First-principles data

hydroxylated m-HfO₂(-111) with terminal and bridging OH coverages of 2.3 and 2.3 nm⁻², C atom (in C2H7OSi; bonded to 3 H and Si; one of 2 alike) of the adsorbed product of the step O-SiMe2(NMe2)* + H2O → O-SiMe2(OH)* + HNMe2 (earlier: SiMe2(NMe2)2 binds at O-H and loses NMe2 as HNMe2), areal coverage of 0.76 per square nanometer by r2SCAN ΔSCF on r2SCAN+rVV10 geometries (remark: its lab check passed, but had no case like this; the product may have lower forms) → binding energy Eb of the carbon 1s level with respect to the vacuum level of the surface without adsorbates (calibrated to one measured line) 289.31 eV
amorphous SiO₂ with a surface Si-CH₃ density of 4.1 nm⁻², C atom (in C3H6O2; bonded to 2 H and 2 C) of reacted EtCOOH (turned into C4H9O2 (with CH3 from the slab, on Si)), areal coverage of 0.69 per square nanometer by HSE06 ΔSCF on r2SCAN+rVV10 geometries (remark: its lab check passed, but had no case like this; one small patch, and a learned potential made the glass; other products may be lower) → binding energy Eb of the carbon 1s level with respect to the vacuum level of the surface without adsorbates (calibrated to one measured line) 290.00 eV
Ru(0001) with one hcp-bound O atom per four top-layer Ru atoms (2×2 periodicity), C atom (bonded to H, 2 C and Pt; one of 2 alike) of intact adsorbed Pt(MeCp)Me3, areal coverage of 0.99 per square nanometer by r2SCAN ΔSCF on r2SCAN+rVV10 geometries (remark: its lab check passed, but had no case like this; partly dissociated, with a bond stretched by over 18%) → C 1s BE (vs. EF, one-point calibration to experiment) 284.02 eV
bare Mo(110), C atom (bonded to 3 H and Si; one of 4 alike) of intact adsorbed SiMe3(NHSiMe3), coverage 0.89 per nm² by PBEsol ΔSCF on r2SCAN+rVV10 geometries (remark: its lab check passed, but had no case like this; the hole is probably overscreened in this small cell; a charge-transfer final state, so the main line may lie higher) → C 1s BE (vs. EF, one-point calibration to experiment) 285.00 eV
dimerized Si(100) (2×1) fully covered by OH/H pairs, one per dimer, with the OH groups in line along one side of the row, C atom (in a molecule with no bond to the surface; bonded to 3 H and Si; one of 3 alike) of intact adsorbed SiMe3(NMe2), areal coverage of 0.85 per square nanometer by HSE06 ΔSCF on r2SCAN+rVV10 geometries (remark: its lab check passed, but had no case like this) → binding energy Eb of the carbon 1s level with respect to the vacuum level of the surface without adsorbates (calibrated to one measured line) 289.18 eV
bare Ir(111) slab, C atom (in CH3; bonded to 3 H, and to Ir of the surface) of the adsorbed product of the step InMe3 → InMe2* + Me*, areal coverage of 0.98 per square nanometer by PBEsol ΔSCF on r2SCAN+rVV10 geometries (remark: its lab check passed, but had no case like this; the product may have lower forms) → C 1s BE (vs. EF, one-point calibration to experiment) 282.92 eV
clean α-Al₂O₃(0001), C atom (in C4H10AlO; bonded to H, O and 2 C) of reacted AlMe2(OiPr) (split into C4H10AlO (on Al and O) and CH3 (on Al)), areal coverage of 0.73 per square nanometer by PBEsol ΔSCF on r2SCAN+rVV10 geometries (remark: its lab check passed, but had no case like this; other products may be lower) → binding energy Eb of the carbon 1s level with respect to the vacuum level of the surface without adsorbates (calibrated to one measured line) 292.10 eV